At the MACE-MPA-0+D3(BJ) (machine-learned potential) level, ordered In₀.₅Ga₀.₅Te (P-6m2, No. 187) shows a formation energy of -0.3 eV/atom. According to SevenNet-l3i5 (machine-learned potential), Hf₈C₅ (R-3m, No. 166) has a formation energy of -0.8 eV/atom. According to PBEsol, the In₂GaAs₂Sb (010) surface (Imm2, No. 44) (19.3 Å film) has an IP of 4.6 eV. According to PBEsol, the MgCdZn₂S₄ (11-20) surface (P3m1, No. 156) (5.9 Å film) has an IP of 6.2 eV. According to revTPSS, Ti₂NbTa₂C₅ (R3m, No. 160) has a N(E) within ~0.4 eV of E_F of 0.296 states/eV per atom. According to LDA, the TiVCo₂Si₂ (010) surface (P2₁/m, No. 11) (3.6 Å film) has a N(E) within ~0.2 eV of E_F of 1.038 states/eV per atom. According to optB86b-vdW, ordered InSe₀.₂₅S₀.₇₅ (Pm, No. 6) has a CBM effective mass of 0.22 m₀. At the LDA level, the (100) surface of BaMnGe (P4/nmm) (3.9 Å film) (remark: doubtful: this method may have relaxed the cell to another structure than the given one) shows a magnetization M of 0.8 Bohr magnetons per atom. According to PBE, Li₃Cl₂Br (P3m1, No. 156) has a lattice parameter a of 4.023 Å and a c-axis length of 19.34 Å. According to PBEsol, the (010) surface of monoclinic Ga2S3 (Cc) (6.4 Å film) has an IP of 6.1 eV. At the PET-OMat-S (machine-learned potential) level, a neutral N interstitial in Co3In2S2 (R-3m) (28-atom cell, from the pure elements) shows a defect formation enthalpy ΔH_f of 1.4 eV. At the AM05 level, PbSbAsO₆ (P312, No. 149) shows a CBM effective mass of 0.37 m₀. According to HSE06, Sc₂AlN₃ (P-3m1, No. 164) has a calculated maximum bandgap in the neighbourhood of the Fermi energy of 1.426 eV and a calculated energy gap between occupied and unoccupied states of 1.426 eV. According to PBEsol, the NbNiAl₂ (100) surface (I-4m2, No. 119) (3.8 Å film) (remark: doubtful) has a N(E) within ~0.2 eV of E_F of 0.623 states/eV per atom. According to LDA, Hf4Zr2Ni3Pt3Ge6 (Pmm2) (remark: doubtful: it includes the strain energy of another functional's geometry) has a formation energy of -0.9 eV/atom. At the PBEsol level, a neutral Cd-on-Li antisite (site 2 of 4) in Li4PdCdIn2 (R3m) (32-atom cell, from the pure elements) (remark: doubtful: it includes the strain energy of another functional's geometry) shows a defect formation enthalpy ΔH_f of 0.1 eV.